breaking of the Si–N bond by an aqueous H2PO4⁻ ion in a Si(OSiH3)2(NH2)-NHSiH3 cluster representing silicon oxynitride, extra explicit waters: 3, etchant: 1 M, mechanism: associative by LC-ωPBE-D3(BJ)/SMD//B3LYP-D4 (remark: this method missed its lab check) -> Gibbs energy of the reactant complex relative to the separated reactants (25 °C) 13.4 kJ/mol, Gibbs energy of the first intermediate relative to the separated reactants (adduct, 25 °C) -23.4 kJ/mol, Gibbs energy of the second transition state relative to the separated reactants (H transfer, 25 °C) 9.5 kJ/mol, Gibbs energy of the second intermediate relative to the separated reactants (adduct, 25 °C) -1.4 kJ/mol, Gibbs energy of the third transition state relative to the separated reactants (Si-N breaks, 25 °C) 24.4 kJ/mol, Gibbs energy of the product complex relative to the separated reactants (25 °C) -56.9 kJ/mol
wurtzite GaN, B–Mn defect pair (BGa–MnGa), charge 0, C1 symmetry, local vibrational mode: the 8th highest of 9, in a phonon gap by r2SCAN (remark: its lab check passed, but had no case like this) -> harmonic wavenumber 433 cm-1, harmonic wavenumber (¹⁰B in place of ¹¹B at the defect's B) 436 cm-1, harmonic wavenumber (¹⁵N in place of ¹⁴N at an N 1.62 Å from the defect's B) 429 cm-1
dissociation of adsorbed AlH(CH3)2 into adsorbed Al(CH3)2 and H on Al/Ni-terminated NiAl(110) at a preadsorbed Ni coverage of 22.4 nm⁻², in-plane cell area 0.94 nm² by optB88-vdW//rev-vdW-DF2 (remark: the same calculation in rev-vdW-DF2 missed its lab check on clean surfaces' barriers) -> energy of the transition state relative to the gas-phase reactant -2.57 eV, energy of the transition state less that on the clean surface, both relative to the gas -0.92 eV
baddeleyite (O2Zr), F–Nb defect pair (FO–NbZr), charge 0, spin 1, on the O site with 3 Zr at a mean 2.09 Å, about C1 symmetry, nucleus: Nb with 6 O at 2.09 to 2.28 Å and 1 F at 2.22 Å, part of the defect and with the most spin by r²SCAN on HSE06 geometries (remark: transition-metal guests' couplings missed their lab check; much of the isotropic part may be the PAW potential's error; the PAW potential put a test molecule's isotropic part far off; the orbital term is left out, and may be large; in a test radical the isotropic part was over 25% off the all-electron value) -> isotropic ⁹³Nb hyperfine coupling a -263 MHz
C at the grain boundary of a Σ3 (112)[1-10] symmetric tilt bicrystal of fcc Ir, interstitial site, solute coverage 5.52 atoms/nm² by r2SCAN (remark: the solute changed the boundary's structure) -> shortest C-Ir distance 1.97 Å, Bader charge of the C solute -0.48 e, expansion normal to the boundary, relative to the clean one 0.31 Å
Si(100)-(2×1), with one NH2 and one H on each dimer, and every NH2 on the same side of the row, band of the symmetric N-H stretch of NH2 bonded to Si (3 modes per cell) at the reacting site before the step N-H* + SiMe3(NMe2) → N-SiMe3* + HNMe2, 1.2 nm² cell by r²SCAN+rVV10 (remark: not checked against measurements) -> infrared intensity (per cell, field normal to the surface) 10 km/mol
organosilicate glass (SiCOH) with one methyl group to each Si (modelled as Si22C22O33H66), reaction Si-CH3 + CH3OH → Si-OCH3 + CH4 of one molecule with one Si-CH3 bond, at one 1.84 Å bond picked as typical, with the attacked Si bonded to 3 O and 1 C, and the leaving C to 3 H and 1 Si at angles of 110°, 111° and 113° to the bond, at the transition state by r²SCAN+rVV10 (remark: the glass is a bond-switching model) -> Bader charge of the attacked Si 3.18 e, Bader charge of the leaving C -0.57 e, Bader charge of the molecule's O -1.30 e, Bader charge of the transferred H 0.52 e
the gas-phase ligand exchange HfH(CH3O)3 + AlH3 → HfH2(CH3O)2 + AlH2(CH3O) by CCSD(T)//ωB97X-D3(BJ) (remark: not checked against measurements) -> reaction enthalpy at 298 K 51.0 kJ/mol
MoP (P-6m2), dissolved Ir, rich limits set by the pure elements or spontaneous vacancies, ignoring other compounds by r2SCAN (remark: this method missed its lab check; this route is in doubt) -> equilibrium activation energy of diffusion by Mo vacancies, from its most stable site (Mo-rich) 5.88 eV, equilibrium activation energy of diffusion by P vacancies, from its most stable site (Mo-rich) 4.13 eV, equilibrium activation energy of diffusion by Mo vacancies, from its most stable site (P-rich) 4.47 eV, equilibrium activation energy of diffusion by P vacancies, from its most stable site (P-rich) 8.37 eV
second intermediate in the aqueous cleavage of the Si-O bond of Si(OH)3-OH by HF2⁻, 6 further explicit waters, etchant at 1 mol/L, associative path; at this point: adduct by ωB97M-V/SMD//B3LYP-D4 -> Si-O Wiberg bond order (bond to the leaving group) 0.41, intrinsic atomic orbital charge on the central Si 1.92 e, intrinsic atomic orbital charge on the leaving O -0.72 e, Si-F Wiberg bond order (new bond) 0.51
aqueous cleavage of the Si-N bond of Si(OPO(OH)2)(OH)2-NHSiH3 (a cluster model of nitride in phosphoric acid) by HO2⁻ (keeping its O-O bond), explicit solvation by 3 further H2O, 1 mol dm⁻³ etchant, associative mechanism as an alternative to the lowest route found by ωB97M-V/SMD//B3LYP-D4 (remark: this method missed its lab check; ωB97M-V's Si-N barriers are far below those from measured etch rates) -> Gibbs energy barrier at 25 °C (largest rise from the reactants or any minimum reached first) 66.7 kJ/mol
a-In-Zn-O (cation ratio In:Zn = 1:2), O atom (bonded to 2 In and 2 Zn; 2.78 Å from the defect) at an O vacancy (charge +2; the missing O was bonded to 2 In and 2 Zn; nearest metals In at 2.4 Å, Zn at 2.5 Å, Zn at 2.7 Å, In at 2.8 Å and Zn at 2.9 Å) by HSE06 on r²SCAN geometries (remark: such values missed their lab check; a learned potential made the glass; includes a lasting rearrangement of the glass) -> quadrupole coupling C_Q of ¹⁷O 2.76 MHz
cubic Mo3Si (Pm-3n), vacancy-mediated Co diffusion, replacing molybdenum, with a molybdenum-site vacancy as its partner by RPBE on r²SCAN geometries (remark: not checked against measurements; an upper bound; activation energies built on it missed their lab check) -> migration barrier (in all three dimensions) 1.94 eV, top of the highest hop in which the guest moves (above the lowest guest-vacancy pair) 1.16 eV
splitting of GeH2(OH)-SiH3 (model cluster for SiGe) at its Ge–Si bond by the HF2⁻ anion together with the NH4⁺ cation in aqueous medium, 1 M pre-complexed etchant, +3 explicit H2O, direct reaction, no adduct formed by PBE0-D3(BJ)/SMD//B3LYP-D4 (remark: this method missed its lab check; the change with temperature is unreliable; ωB97M-V's barriers for Ge and SiGe are far above those from measured etch rates) -> log10 of the Eyring rate per bond in s⁻¹ (80 °C, 1 mol/L of preassociated etchant) -10.4
a-Al2O3 with OH coverage of 7.2 nm⁻², N atom (bonded to C and Ta; accepting an H bond from O) of intact adsorbed Ta(NtBu)(NEt2)3, adsorption density 0.45 nm⁻² by HSE06 ΔSCF on r²SCAN+rVV10 geometries (remark: its lab check passed, but had no case like this; one small patch, and a learned potential made the glass; the surface is metastable, as it has a lower form; at best metastable, as a reacted form is lower) -> core-level N 1s binding energy (from the vacuum level of the adsorbate-free surface, calibrated to one measured line) 401.09 eV
tetragonal HfO4Si (I41/amd), substitutional Zn on the Hf site (ZnHf), total magnetic moment 1 μB for q = +1 and 0 μB for q = 0 by HISS (remark: the same atoms are lower as another defect; from an extrapolated curve; such values missed their lab check) -> relaxation energy (charge +1, from the geometry of charge 0) 1.51 eV, Huang Rhys factor (charge +1, from the geometry of charge 0) 45
a-Ga-Zn-O (cation ratio Ga:Zn = 2:1), O atom (bonded to 2 Ga and 1 Zn; 3.50 Å from the defect) at an O vacancy (charge +2; the missing O was bonded to 2 Ga and 1 Zn; nearest metals Ga at 1.9 Å, Ga at 2.0 Å, Zn at 2.0 Å, Zn at 3.2 Å and Ga at 3.3 Å) by LAK on r²SCAN geometries (remark: such values missed their lab check; a learned potential made the glass; includes a lasting rearrangement of the glass) -> quadrupole coupling C_Q of ¹⁷O 4.56 MHz
wurtzite AlN (P63mc), Pd on Al's site, net spin 2 μB at charge +1 and 3 μB at charge 0 by DD-r²SCAN -> transition level above valence band (+1/0) 1.46 eV, transition level below conduction band (+1/0) 5.18 eV
zinc-blende GaP, Cd–Cd defect pair (CdGa–CdGa), ground-state configuration in each charge state by HSE06 (remark: the pair may not be bound; not checked against measurements) -> change in formation energy at a hydrostatic volume change of -1.5% (charge -2, Fermi level at the valence band top) 155 meV, change in formation energy at a hydrostatic volume change of +1.5% (charge -2, Fermi level at the valence band top) -153 meV, change in formation energy at -2% biaxial strain in the (001) plane in the most favourable orientation (charge -2, Fermi level at the valence band top) 37 meV, change in formation energy at +2% biaxial strain in the (001) plane in the most favourable orientation (charge -2, Fermi level at the valence band top) -531 meV, change in formation energy at -1% strain under uniaxial stress along [110] in the most favourable orientation (charge -2, Fermi level at the valence band top) -74 meV, change in formation energy at +1% strain under uniaxial stress along [110] in the most favourable orientation (charge -2, Fermi level at the valence band top) -129 meV
a Si dangling bond (backed by two Si and one O) with Sb in place of the Si near the interface of Al2O3 on Si(001), 0.6 Å into the Si from interface 2, the lower (001) face of Si against Al2O3 by TASK (remark: one site in one model; the same calculation in HSE06 missed its lab check) -> transition level above valence band of Si (-1/-2) 0.94 eV
gas-phase oxygen transfer Ru(cymene) + N2O → RuO(cymene) + N2, cymene: p-cymene by ωB97M-V//ωB97X-D3(BJ) (ωB97X-V for some structures) (remark: this method missed its lab check on activation energies; a far lower saddle may exist) -> transition-state enthalpy at 298 K (relative to the separated reactants, triplet path, step 2 of 2) -86.4 kJ/mol
dangling bond on a Ga atom back-bonded to two As and one O, near the interface between Al2O3 and In0.5Ga0.5As(001) terminated by cations, 0.5 Å into the In0.5Ga0.5As from interface 1, the upper cation-terminated (001) face of In0.5Ga0.5As against Al2O3, total charge 0, reaction: Ga-H + H2O → Ga-OH + H2 by r²SCAN+rVV10 (remark: one path at one site in one model; the products have a lower arrangement; not checked against measurements) -> energy of the final state relative to the neutral passivated site alone and H2O in the gas -0.62 eV
a-Ga-Zn-O (cation ratio Ga:Zn = 5:1), O atom (bonded to 3 Ga; to 2 Ga and 1 Zn without the defect; 3.33 Å from the defect) at an O vacancy with two H 2.7 and 4.2 Å away (charge +2; as one H on metal and a hydroxyl; the missing O was bonded to 3 Ga; the metals nearest to the vacant site are Ga at 2.0 Å, Ga at 2.1 Å, Ga at 2.4 Å, Ga at 2.8 Å and Ga at 3.4 Å) by LAK on r²SCAN geometries (remark: such values missed their lab check; a learned potential made the glass) -> quadrupole coupling C_Q of ¹⁷O 4.97 MHz
tetragonal O3SrTi, substitutional Cr on the Ti site (CrTi), charge +1, spin 1/2, about C1 symmetry, nucleus: Cr with 6 O at 1.75 to 2.11 Å, part of the defect and with the most spin by HSE06 (remark: transition-metal guests' couplings missed their lab check; some of the distortion may be the host's own; the orbital term is left out, and may be large) -> principal ⁵³Cr hyperfine value (smallest in size) -2.03 MHz, principal ⁵³Cr hyperfine value (middle in size) 5.91 MHz, principal ⁵³Cr hyperfine value (largest in size) 80.9 MHz, core-polarization part of the isotropic ⁵³Cr hyperfine coupling 58.2 MHz
wurtzite Al0.75Sc0.25N co-doped with Zn (8.33% of cation sites) and Hf (8.33% of cation sites), zero stress, one Al28Sc12Hf4Zn4N48 special quasirandom structure (SQS) by HSE06 on r²SCAN+rVV10 geometries (remark: this method missed its lab check) -> theoretical band gap (counting any defect levels) 3.35 eV
HN(CH3)2 adsorbed on Al-terminated Ni2Al3(10-11) by detailed balance with unit sticking on RPBE//rev-vdW-DF2 (remark: the same calculation in rev-vdW-DF2 missed its lab check on binding energies) -> log10 of the desorption rate constant in s⁻¹ (200 °C) 10.8, log10 of the desorption rate constant in s⁻¹ (300 °C) 11.8, log10 of the desorption rate constant in s⁻¹ (400 °C) 12.5
rutile O2Ti (P42/mnm), substitutional Mo on the Ti site (MoTi), charge 0, spin 1, about C2h symmetry, nucleus: O with 2 Ti at 1.96 to 2.00 Å and 1 Mo at 1.97 Å, 1.97 Å from the atom with the most spin, mean of 2 alike by r²SCAN on HSE06 geometries (remark: in a test radical the isotropic part was over 25% off the all-electron value) -> isotropic ¹⁷O hyperfine coupling a 0.35 MHz, axial ¹⁷O hyperfine coupling b (A∥ = a + 2b) -3.30 MHz
O-site vacancy in amorphous quaternary In–Ga–Zn–O, In:Ga:Zn = 2:3:1, mean value over the sites by HSE06 (remark: a learned potential made the glass; not checked against measurements; the RPA puts such levels lower in energy; some of its traps are shallow in r2SCAN, and may ionise in a larger cell) -> transition level below conduction band (+2/0) -0.08 eV, transition level below conduction band (+2/0, after any downhill hop at each charge) -0.20 eV
single V atom adsorbed on Ti(0001) by RPBE (remark: the same calculation in r2SCAN+rVV10 missed its lab check on barriers) -> hopping diffusion barrier in the easiest direction 0.034 eV
amorphous In-Ga-Zn oxide (In:Ga:Zn = 1:3:6), O atom (bonded to 2 Ga and 1 Zn; 3.14 Å from the defect) at an O vacancy (charge 0; the missing O was bonded to 2 Ga and 1 Zn; nearest metals Ga at 1.5 Å, Ga at 1.6 Å, Zn at 2.4 Å, Ga at 3.3 Å and Zn at 3.5 Å) by r2SCAN (remark: such values missed their lab check; a learned potential made the glass) -> quadrupole coupling C_Q of ¹⁷O 4.55 MHz, field-gradient asymmetry η 0.39
nitrided SiO2 on the (0001) and (000-1) faces of 4H-SiC, O atom (bonded to 3 Si at 1.75 to 1.76 Å; 4.2 Å from the defect's centre; 3.1 Å into the amorphous SiO2 from the interface at the Si face (0001) of 4H-SiC) at an O vacancy (charge +2; 5.4 Å into the amorphous SiO2 from the interface at the C face (000-1) of 4H-SiC) in a stack by HSE06 ΔSCF (remark: atoms' shifts narrowly missed their lab check; one small model of the interface; not converged with the cell's size) -> core-level O 1s binding-energy shift (relative to the same atom without the defect) 2.68 eV
h-BN, B–N defect pair (BN–NB), at the measured lattice, charge -1, spin 1/2, about C1 symmetry, nucleus: B with 3 N at 1.44 to 1.48 Å, 4.03 Å from the atom with the most spin by HSE06 (remark: this charge is never the stable one; in a test radical the isotropic part was over 25% off the all-electron value) -> isotropic ¹¹B hyperfine coupling a 4.74 MHz, axial ¹¹B hyperfine coupling b (A∥ = a + 2b) 3.52 MHz